Q: What does HSE06 on r²SCAN geometries give for an In atom (neighbours O at 2.13, 2.14, 2.16, 2.19, 2.19 and 2.62 Å; nearest metal Ga at 3.04 Å; 1.94 Å from the defect) at an O vacancy (charge +2; the missing O was bonded to 1 In and 2 Ga; nearest metals In at 1.9 Å, Ga at 2.5 Å, Ga at 2.6 Å, Ga at 3.0 Å and Ga at 3.3 Å) in a-InGaZnO (In:Ga:Zn = 2:3:1) (remark: such values missed their lab check, which had only other elements; a learned potential made the glass)?
A: The QCC C_Q for In-115 is 325 MHz and the quadrupolar asymmetry parameter ηQ is 0.25.

Task: estimate the r2SCAN result for an In atom (with a share of the trapped electrons; neighbours O at 2.06, 2.14 and 2.17 Å; nearest metal In at 2.84 Å; 1.57 Å from the defect) at an O vacancy with one H 4.2 Å away (charge -1; as H on metal; the missing O was bonded to 2 In and 1 Zn; the metals nearest to the vacant site are In at 1.6 Å, In at 1.8 Å, Zn at 2.2 Å, Zn at 2.6 Å and In at 3.4 Å) in low-density non-crystalline InGaZnO4 (mass density 5.24 g/cm³) (remark: such values missed their lab check, which had only other elements; a learned potential made the glass; metals trap two of the electrons, and in HSE06 such forms are almost never as stable as charge +1).
Answer: QCC C_Q for In-115 294 MHz and quadrupolar asymmetry parameter ηQ 0.30

Task: estimate the r²SCAN with semicore states result for an In atom (bonded to 6 O at 2.07 to 2.28 Å) in amorphous In-Ga-Zn oxide (In:Ga:Zn = 1:1:2) (defect-free, quenched sample 7) (remark: such values missed their lab check, which had only other elements; a learned potential made the glass).
Answer: QCC C_Q for In-115 188 MHz

Task: estimate the LAK on r²SCAN geometries result for an In atom (bonded to 5 O; 3.60 Å from the defect) at an O vacancy with one H 2.7 Å away (charge -1; as H on metal; the missing O was bonded to 3 In and 1 Zn; the metals nearest to the vacant site are In at 1.5 Å, In at 2.1 Å, Zn at 2.2 Å, In at 2.4 Å and In at 3.7 Å) in amorphous In-Zn-O with In:Zn = 2:1 (remark: such values missed their lab check, which had only other elements; a learned potential made the glass; it may ionize in a larger cell; metals trap two of the electrons, and in HSE06 such forms are almost never as stable as charge +1).
Answer: QCC C_Q for In-115 277 MHz